First-principles data

formula; method; remark; result
melt-quenched amorphous (Al2O3)0.316(ZrO2)0.461(HfO2)0.224; r2SCAN+rVV10; a learned potential made the glass; "density ρ 5.291 g/cm³; elastic modulus 147 GPa; average cation coordination 5.52; mean bond length 1.995 Å; formation energy E_f -3.47 eV per atom"
melt-quenched amorphous (SiO2)0.734(Al2O3)0.203(P2O5)0.063; r2SCAN with HSE06's shift; a learned potential made the glass; "computed Tauc band gap 6.81 eV; refractive index n at λ = 633 nm 1.515"
amorphous Ge27Si20Te53; a learned potential; -; "density ρ 4.692 g/cm³; number density n 30.43 atoms/nm³; average coordination number Z 2.967"
melt-quenched amorphous Si0.58La0.28Y0.14O0.97N0.55; a learned potential; -; "density ρ 4.342 g/cm³; number density n 72.46 atoms/nm³; mean coordination of the cations 5.266"